DFT results

With r2SCAN, we obtain for a neutral vacant magnesium site (Va$_{\mathrm{Mg}}$) (next to 10 Mg and 2 Nb) in Mg$_{14}$NbBi (P$\bar{6}$m2, No. 187) (48-atom cell) a density of states within about 0.4 eV of the Fermi level of 0.466 states/eV per atom. With vdW-DF-cx, we obtain for a tin dopant on an arsenic site (Sn$_{\mathrm{As}}$) in LaAuAs (P6$_{3}$/mmc, No. 194) (1 in 8) a density of states within about 0.4 eV of the Fermi level of 0.655 states/eV per atom. With PBEsol, we obtain for a tin dopant on a zirconium site (Sn$_{\mathrm{Zr}}$) (site 1 of 2) in Zr$_{4}$C$_{2}$TeSe (P$\bar{6}$m2, No. 187) (1 in 16) a density of states within about 0.4 eV of the Fermi level of 0.302 states/eV per atom. With MS-B86bl, we obtain for a neutral vacant zirconium site (Va$_{\mathrm{Zr}}$) (site 2 of 3) in Zr$_{5}$P$_{2}$Se$_{4}$ (C2/m, No. 12) (33-atom cell) a density of states within about 0.4 eV of the Fermi level of 0.370 states/eV per atom. Calculations on Ni$_{4}$Pd (Immm, No. 71) with HSEsol yield a density of states within about 0.4 eV of the Fermi level of 0.299 states/eV per atom, a spin polarisation near the Fermi level of -24.80 % and a largest spin moment on one atom of 0.963 μB. Calculations on neutral interstitial hydrogen (H$_{\mathrm{i}}$) in MgIrZn$_{2}$O$_{6}$ (R3, No. 146) (40-atom cell) with rev-vdW-DF2 yield a density of states within about 0.4 eV of the Fermi level of 0.528 states/eV per atom. With PBEsol, we obtain for ZrPdSb (Pnma, No. 62) a density of states within about 0.4 eV of the Fermi level of 0.506 states/eV per atom. With r2SCAN, we obtain for Si substituting for Ge (site 2 of 7) in Sn5Ge7 (Cm) (7.14% Si) a density of states within about 0.4 eV of the Fermi level of 0.067 states/eV per atom. With r2SCAN+SOC, we obtain for a zinc dopant on a silver site (Zn$_{\mathrm{Ag}}$) in Ag$_{2}$GaAl$_{4}$ (R$\bar{3}$m, No. 166) (1 in 8) a density of states within about 0.4 eV of the Fermi level of 0.305 states/eV per atom. With HISS, we obtain for neutral antisite copper on the platinum sublattice (Cu$_{\mathrm{Pt}}$) in Pt$_{2}$Cu$_{5}$Ge (Pbam, No. 55) (32-atom cell) a density of states within about 0.4 eV of the Fermi level of 0.239 states/eV per atom. Calculations on a calcium dopant on a tantalum site (Ca$_{\mathrm{Ta}}$) (3-fold site) in ε-TaN (P$\bar{6}$2m, No. 189) (1 in 18) with r2SCAN+SOC yield a density of states within about 0.4 eV of the Fermi level of 0.160 states/eV per atom. With LDA, we obtain for neutral antisite gold on the gallium sublattice (Au$_{\mathrm{Ga}}$) (4-fold site) in Ca$_{2}$MgAu$_{4}$Ga$_{3}$ (P$\bar{4}$m2, No. 115) (30-atom cell) a density of states within about 0.4 eV of the Fermi level of 0.429 states/eV per atom. Calculations on TiMoAuAl (Pmmm) with LDA yield a density of states within about 0.4 eV of the Fermi level of 0.656 states/eV per atom. Calculations on neutral antisite lanthanum on the ruthenium sublattice (La$_{\mathrm{Ru}}$) in LaNiRuGe$_{2}$ (I$\bar{4}$m2, No. 119) (25-atom cell) with PBEsol yield a density of states within about 0.4 eV of the Fermi level of 0.565 states/eV per atom. With PBEsol, we obtain for a scandium dopant on a zirconium site (Sc$_{\mathrm{Zr}}$) (site 1 of 2) in a sheet of Zr$_{4}$SnSe$_{10}$ (12.5% Sc) a density of states within about 0.4 eV of the Fermi level of 0.169 states/eV per atom. With LDA, we obtain for Sc$_{4}$RhPdGa$_{2}$ (R$\bar{3}$m, No. 166) a density of states within about 0.4 eV of the Fermi level of 0.681 states/eV per atom. Calculations on neutral antisite copper on the gold sublattice (Cu$_{\mathrm{Au}}$) (11-fold site) in MnAu$_{5}$Cu (P4/mmm, No. 123) (28-atom cell) with r2SCAN yield a density of states within about 0.4 eV of the Fermi level of 0.255 states/eV per atom, a spin polarisation near the Fermi level of -11.42 %, a net spin moment of the cell of 19.07 μB and a largest spin moment on one atom of 4.317 μB. With PBEsol, we obtain for NiCo$_{3}$Al$_{2}$ (P4/mmm, No. 123) a density of states within about 0.4 eV of the Fermi level of 0.960 states/eV per atom, a spin polarisation near the Fermi level of -46.01 %, a shear modulus (Hill average) of 97.08 GPa, a Young's modulus (Hill average) of 250.6 GPa, an elastic constant C11 of 250.0 GPa and an elastic constant C12 of 176.2 GPa. With MS-PBEl, we obtain for As substituting for Ir in IrAl3 (P63/mmc) (12.5% As) a density of states within about 0.4 eV of the Fermi level of 0.248 states/eV per atom. Calculations on Co substituting for Cu in LaScCu4 (Cmmm) (1 in 16) with r2SCAN yield a density of states within about 0.4 eV of the Fermi level of 0.653 states/eV per atom. With rVV10, we obtain for a bromine dopant on a tellurium site (Br$_{\mathrm{Te}}$) (site 2 of 2) in Pt$_{3}$SSe$_{3}$Te$_{2}$ (Cm, No. 8) (1 in 12) a density of states within about 0.4 eV of the Fermi level of 0.346 states/eV per atom. With r2SCAN, we obtain for a carbon dopant on a nitrogen site (C$_{\mathrm{N}}$) in Ca$_{2}$IrInN (P4/mmm, No. 123) (1 in 6) a density of states within about 0.4 eV of the Fermi level of 0.406 states/eV per atom. With TASK, we obtain for rock-salt HfN a density of states within about 0.4 eV of the Fermi level of 0.272 states/eV per atom. With HISS, we obtain for neutral antisite germanium on the nickel sublattice (Ge$_{\mathrm{Ni}}$) (4-fold site) in Y$_{2}$Ni$_{3}$IrGe$_{4}$ (P$\bar{4}$m2, No. 115) (30-atom cell) a density of states within about 0.4 eV of the Fermi level of 0.300 states/eV per atom.